DFT results

At the PBE0-D3(BJ)//ωB97X-D3(BJ) level, gaseous W(CO)2(NH3) (name: amminedicarbonyltungsten) shows an electronic energy of the singlet relative to the triplet of 0.25 eV.

At the ωB97M-V//ωB97X-D3(BJ) level, gaseous PdOCl⁻ (triplet, anion of: chlorooxopalladium) (remark: the singlet is spin-contaminated, so the true gap is probably about twice this) shows an electronic energy of the singlet relative to the triplet of 0.32 eV.

At the ωB97M-V//ωB97X-D3(BJ) level, gaseous WF4Cl⁻ (triplet, anion of: chlorotetrafluorotungsten) (remark: the singlet is spin-contaminated, so the true gap is probably about twice this) shows an electronic energy of the singlet relative to the triplet of 0.44 eV.

According to B2GP-PLYP-D3(BJ)//ωB97X-D3(BJ), gaseous Mo(EtCp)⁺ (triplet, rearranged, cation of: (ethylcyclopentadienyl)molybdenum) (remark: the singlet is spin-contaminated, so the true gap is probably about twice this) has an electronic energy of the singlet relative to the triplet of 0.34 eV.

At the B2GP-PLYP-D3(BJ)//ωB97X-D3(BJ) level, gaseous Ru(tBu-dad) (name: (1,4-di-tert-butyl-1,4-diazabutadiene)ruthenium) (remark: the singlet is spin-contaminated, so the true gap may differ much; a ground state's spin is unsure) shows an electronic energy of the singlet relative to the triplet of 0.14 eV.

According to B2GP-PLYP-D3(BJ)//ωB97X-D3(BJ), gaseous RuMe(CO)⁻ (triplet, anion of: carbonyl(methyl)ruthenium) (remark: a ground state's spin is unsure) has an electronic energy of the singlet relative to the triplet of -0.23 eV.

At the ωB97M-V//ωB97X-D3(BJ) level, gaseous TiMeF2⁻ (triplet, anion of: difluoro(methyl)titanium) (remark: the singlet is spin-contaminated, so the true gap may differ much; a ground state's spin is unsure) shows an electronic energy of the singlet relative to the triplet of 0.05 eV.

At the B2GP-PLYP-D3(BJ)//ωB97X-D3(BJ) level, gaseous MoCpH (name: (cyclopentadienyl)hydridomolybdenum) (remark: the singlet is spin-contaminated, so the true gap is probably about twice this; a ground state's spin is unsure) shows an electronic energy of the singlet relative to the triplet of 0.25 eV.

According to ωB97M-V//ωB97X-D3(BJ), gaseous Ru(O2CH)⁺ (triplet, cation of: (formato)ruthenium) (remark: the singlet is spin-contaminated, so the true gap is probably about twice this) has an electronic energy of the singlet relative to the triplet of 0.35 eV.

At the PBE0-D3(BJ)//ωB97X-D3(BJ) level, gaseous AgO⁻ (triplet, anion of: silver monoxide) (remark: the singlet is spin-contaminated, so the true gap is probably about twice this) shows an electronic energy of the singlet relative to the triplet of 0.10 eV.

At the PBE0-D3(BJ)//ωB97X-D3(BJ) level, gaseous WCpH2⁺ (triplet, cation of: (cyclopentadienyl)dihydridotungsten) (remark: the singlet is spin-contaminated, so the true gap is probably about twice this) shows an electronic energy of the singlet relative to the triplet of 0.32 eV.

At the PBE0-D3(BJ)//ωB97X-D3(BJ) level, gaseous MoOCl(OMe) (name: chloro(methoxo)oxomolybdenum) (remark: the singlet is spin-contaminated, so the true gap may differ much) shows an electronic energy of the singlet relative to the triplet of 0.24 eV.